formula  symmetry  system  functional  remark  largest spin moment on one atom [μB]
BaMnCO₃F₂  P6₃/m, #176  neutral Ba vacancy (V_Ba), simulation box of 48 atoms  r2SCAN+rVV10  doubtful: the cell's symmetry or starting geometry may have kept it from a lower structure  3.998
Ba₂F₂BrI  P4mm, #99  S-for-Br substitution (S_Br), 1 in every 4 substituted  PBEsol  doubtful: two programs disagree under PBEsol  0.784
K₂AuCoO₄(010)  Amm2, #38  4.4 Å slab  r2SCAN+rVV10  -  1.615
Cd₁₂Hg₄PS₁₅  Imm2, #44  -  LC-ωPBE  doubtful  0.463